Simulation summary

| Formula | Space group | System | Theory | Remark | Result |
|---|---|---|---|---|---|
| SnGeCS | R3m | at a pressure of 4 GPa | PBE | - | electronic DOS in a window of about ±0.2 eV centered on the Fermi energy 0.257 states/eV per atom |
| PbAl2SnO6 | P4/mmm | - | r2SCAN | - | electronic DOS in a window of about ±0.2 eV centered on the Fermi energy 0.185 states/eV per atom |
| β-tin-type InSb | I-4m2 | -0.8% biaxial strain parallel to (001) | PBE | - | electronic DOS in a window of about ±0.2 eV centered on the Fermi energy 0.400 states/eV per atom; mean magnitude of the group velocity on the Fermi surface 12.02 10⁵ m/s |
| TlGaAlSb3 | P3m1 | - | PBEsol | doubtful | electronic DOS in a window of about ±0.2 eV centered on the Fermi energy 0.043 states/eV per atom |
| HgB2CGe | Pmn21 | - | PBE | - | electronic DOS in a window of about ±0.2 eV centered on the Fermi energy 0.195 states/eV per atom |
| Sr2N | R-3m | - | optB88-vdW | - | electronic DOS in a window of about ±0.2 eV centered on the Fermi energy 0.340 states/eV per atom; mean magnitude of the group velocity on the Fermi surface 4.460 10⁵ m/s |
| MnCoNiGe | F-43m | - | PBEsol | - | electronic DOS in a window of about ±0.2 eV centered on the Fermi energy 0.933 states/eV per atom; mean magnitude of the group velocity on the Fermi surface 2.899 10⁵ m/s; spin polarization near E_F -44.78 %; maximum site-projected spin moment 3.195 μB |
| Cu4S2SeTe | P3m1 | - | PBE | - | electronic DOS in a window of about ±0.2 eV centered on the Fermi energy 0.700 states/eV per atom |
| B2 TiCo | Pm-3m | - | PBE | - | electronic DOS in a window of about ±0.2 eV centered on the Fermi energy 0.904 states/eV per atom; mean magnitude of the group velocity on the Fermi surface 3.395 10⁵ m/s; spin polarization near E_F 41.93 %; maximum site-projected spin moment 0.948 μB; direction-averaged Drude plasma frequency 4.947 eV; ρ × λ (directional average) 8.219 10⁻¹⁶ Ω m² |
| PtCu4Al2 | R3m | - | PBEsol | - | electronic DOS in a window of about ±0.2 eV centered on the Fermi energy 0.334 states/eV per atom |
| NiPdSi2 | P2_1/m | - | SCAN | - | electronic DOS in a window of about ±0.2 eV centered on the Fermi energy 0.305 states/eV per atom |
| Cr2AlC MAX phase | - | at a pressure of 3 GPa | PBEsol | - | electronic DOS in a window of about ±0.2 eV centered on the Fermi energy 0.790 states/eV per atom |